Calculated properties

With RPBE//r²SCAN+rVV10, we obtain for the etch reaction InF3(s) + iPrOH(g) → InF2(OiPr)(g) + HF(g) of InF$_3$(s) (R-3c) (remark: only r2SCAN+rVV10 has a lab check's verdict) an energy of the overall reaction per atom removed of 2.22 eV. With RPBE//r²SCAN+rVV10, we obtain for the reaction Sc* + 3 F* + 2 HI(g) → Sc vacancy + ScFI2(g) + 2 HF(g) at a top Sc atom (originally bonded to 5 F) on ScF$_3$(100), fivefold site (1.62 nm² surface cell) (remark: r2SCAN+rVV10 missed its lab check on which materials etch; includes a rearrangement of the surface; the vacancy's form may be peculiar to r2SCAN+rVV10) an energy of the overall reaction per atom removed of 5.11 eV. Calculations on the reaction Al* + 3 F* + 3 Zn(C2H5)2(g) → Al vacancy + Al(C2H5)3(g) + 3 ZnF(C2H5)(g) at a top Al atom (originally bonded to 5 F) on α-AlF3(11-20) (1.39 nm² cell) with HSE06-D3(BJ)//r²SCAN+rVV10 (remark: r2SCAN+rVV10 missed its lab check on which materials etch) yield an energy of the overall reaction per atom removed of 6.13 eV. With RPBE//r²SCAN+rVV10, we obtain for the reaction Zr* + 4 F* + 3 Hacnac(g) → Zr vacancy + ZrF(acnac)3(g) + 3 HF(g) (acnac = 4-iminopent-2-en-2-olate) at a top Zr atom (originally bonded to 6 F; already out on the surface, 6.4 Å from its lattice site) on fluorinated monoclinic ZrO2(-111), with 18.0 F per nm² (in a rebuilt form of the surface, 1.33 nm² cell) (remark: r2SCAN+rVV10 missed its lab check on which materials etch; the last uptake includes an O atom's return to its site; the surface has many rebuilt forms, and lower ones may exist; the surface is metastable, as it has a lower form) an energy of the overall reaction per atom removed of 2.56 eV. Calculations on the reaction Hf* + 4 Cl* + 3 CH3SH(g) → Hf vacancy + HfCl(SCH3)3(g) + 3 HCl(g) at a top Hf atom (originally bonded to 4 O and 3 Cl) on Cl-terminated m-HfO$_2$($\bar{1}$11) (9.2 Cl nm⁻²) (1.31 nm² surface cell) with ωB97M-V//r²SCAN+rVV10 (remark: r2SCAN+rVV10 missed its lab check on which materials etch; includes the strain of a crowded layer; may include a rearrangement of the surface) yield an energy of the overall reaction per atom removed of 3.90 eV. With RPBE//r²SCAN+rVV10, we obtain for the reaction Mg* + 2 Cl* + 2 H2O(g) → Mg vacancy + Mg(OH)2(g) + 2 HCl(g) at a top Mg atom (originally bonded to 5 Cl) on MgCl$_2$(10$\bar{1}$4) (1.56 nm² surface cell) (remark: r2SCAN+rVV10 missed its lab check on which materials etch) an energy of the overall reaction per atom removed of 3.74 eV. Calculations on the reaction Pb* + 2 F* + 2 Zn(C2H5)2(g) → Pb vacancy + Pb(C2H5)2(g) + 2 ZnF(C2H5)(g) at a top Pb atom (originally bonded to 7 F) on β-PbF2(111) (1.35 nm² cell) with rev-vdW-DF2//r²SCAN+rVV10 (remark: r2SCAN+rVV10 missed its lab check on which materials etch; may include a rearrangement of the surface; the vacancy's form may be peculiar to r2SCAN+rVV10) yield an energy of the overall reaction per atom removed of 3.92 eV. Calculations on the etch reaction SnF4(s) + 3 CH3OH(g) → SnF(OCH3)3(g) + 3 HF(g) of SnF$_4$(s) (I4/mmm) with r²SCAN+rVV10 yield an energy of the overall reaction per atom removed of 2.98 eV. Calculations on the etch reaction CuCl2(s) + 2 CH3SH(g) → Cu(SCH3)2(g) + 2 HCl(g) of CuCl$_2$(s) (C2/m) with HSE06-D3(BJ)//r²SCAN+rVV10 (remark: only r2SCAN+rVV10 has a lab check's verdict) yield an energy of the overall reaction per atom removed of 2.24 eV. With r²SCAN+rVV10, we obtain for the reaction Hf* + 4 F* + 3 Hacnac(g) → Hf vacancy + HfF(acnac)3(g) + 3 HF(g) (acnac = 4-iminopent-2-en-2-olate) at a top Hf atom (originally bonded to 6 F) on HfF$_4$(100) (1.52 nm² surface cell) (remark: this method missed its lab check on which materials etch) an energy of the overall reaction per atom removed of 3.91 eV. With ωB97M-V//r²SCAN+rVV10, we obtain for the reaction Ga* + 3 F* + 2 N2H4(g) → Ga vacancy + GaF3(N2H4)2(g) at a top Ga atom (originally bonded to 5 F) on GaF$_3$(01$\bar{1}$2), fivefold site (2.01 nm² surface cell) (remark: not checked against measurements) an energy of the overall reaction per atom removed of 1.81 eV. Calculations on the reaction Sn* + 4 F* + 2 Ga(NMe2)3(g) → Sn vacancy + SnF2(NMe2)2(g) + 2 GaF(NMe2)2(g) at a top Sn atom (originally bonded to 5 O and 1 F) on fluorine-terminated rutile SnO$_2$(110) at 9.3 F nm⁻² (1.29 nm² surface cell) with rev-vdW-DF2//r²SCAN+rVV10 (remark: r2SCAN+rVV10 missed its lab check on which materials etch; sensitive to the slab's thickness) yield an energy of the overall reaction per atom removed of 4.01 eV.